Computed values

Within DFT-PBE, the Ga₂In₃As₅ (010) surface (Cm, No. 8) (4.2 Å film) is found to have a surface energy γ of 0.37 J/m2.
the Zn₂MgO₃ (112̄0) surface (P3m1, No. 156) (8.0 Å film) was studied in DFT (LDA), where its surface energy γ equals 1.36 J/m2.
the ZrMg (112̄0) surface (R3̄m, No. 166) (7.6 Å film) was studied in PET-OMat-S (machine-learned potential), where its surface energy γ equals 1.25 J/m2.
the rutile SnO₂ (001) surface (P4₂/mnm, No. 136) (9.6 Å film) was studied in vdW-DF-cx (remark: doubtful: it includes the strain energy of another functional's geometry), where its surface energy γ equals 2.08 J/m2.
Within PET-OMat-S (machine-learned potential), the CrB-type CaSi (001) surface (5.8 Å film) is found to have a surface energy γ of 0.89 J/m2.
Within DFT-PBE, the Co₃PtPd₂O₆ (100) surface (C2/m, No. 12) (4.9 Å film) (remark: doubtful: it includes the strain energy of another functional's geometry) is found to have a surface energy γ of 1.61 J/m2.
the NiPtGeSi (110) surface (P4mm, No. 99) (7.1 Å film) was studied in PET-OMat-S (machine-learned potential), where its surface energy γ equals 0.70 J/m2.
the SnHfO₄ (100) surface (C2/m, No. 12) (10.5 Å film) was studied in DFT-PBE, where its surface energy γ equals 1.15 J/m2.
Within PET-OMat-S (machine-learned potential), the (11-20) surface of MgCd2PAs (P3m1) (8.4 Å film) is found to have a surface energy γ of 0.50 J/m2.
the PdTiSi₂ (010) surface (P2₁/m, No. 11) (3.5 Å film) was studied in PW91 (remark: doubtful: it includes the strain energy of another functional's geometry), where its surface energy γ equals 1.38 J/m2.
Within PET-OMat-S (machine-learned potential), the AlIn₂N₃ (010) surface (Imm2, No. 44) (5.1 Å film) is found to have a surface energy γ of 1.52 J/m2.
the SnGeN₂ (010) surface (Ima2, No. 46) (3.8 Å film) was studied in PET-OMAD-S (machine-learned potential), where its surface energy γ equals 1.14 J/m2.
Within DFT (r2SCAN), the L12 AuCu₃ (111) surface (4.3 Å film) is found to have a surface energy γ of 1.27 J/m2.
Within DFT-PBEsol, the (10-10) surface of Mg5In (P-62m) (14.4 Å film) is found to have a surface energy γ of 0.80 J/m2.
the orthorhombic NiTiSi (100) surface (6.1 Å film) was studied in DFT (LDA) (remark: doubtful: it includes the strain energy of another functional's geometry), where its surface energy γ equals 3.04 J/m2.
Within PBE+D3, the (100) surface of PbSi2C3 (Imm2) (6.5 Å film) (remark: doubtful: it includes the strain energy of another functional's geometry) is found to have a surface energy γ of 2.21 J/m2.